First-principles data

* Sr₂HoRuO₆(1 0 1̄) surface in No. 14, O-terminated, with O and O beneath, from the bulk band edges: HSE06 (remark: 4f levels left out) VBM depth below vacuum 6.38 eV
* SrTi₄O₈(1 0 0) surface in No. 2, terminated by 2 O, with 2 Ti beneath, from the bulk band edges: r²SCAN+U VBM depth below vacuum 5.25 eV
* FeMo₂S₄(0 0 1) surface in No. 15, terminated by half a plane of Fe, with S beneath, from the bulk band edges: HSE06 VBM depth below vacuum 3.98 eV
* BaZn2F6 in P-31m, (10-11) surface, ending in F over F and Zn, from the bulk band edges: HSE06 VBM depth below vacuum 9.25 eV
* ZnInGaSe₄(1 0 0) surface in No. 82, terminated by 2 Se, with ZnInGa beneath, from the bulk band edges: HSE06 VBM depth below vacuum 6.87 eV
* AgZnPS₄(0 1 0) surface in No. 33, ZnS-terminated, with S beneath, from the bulk band edges: r2SCAN VBM depth below vacuum 6.34 eV
* SrMg₂N₂(101̄1) surface in No. 164, Mg-terminated, with N beneath, from the bulk band edges: r2SCAN VBM depth below vacuum 2.95 eV
* Sr₃AlHO₄(1 1 2) surface in No. 140, terminated by half a plane of Sr₄O₂, with 2 O beneath, from the bulk band edges: HSE06 VBM depth below vacuum 3.68 eV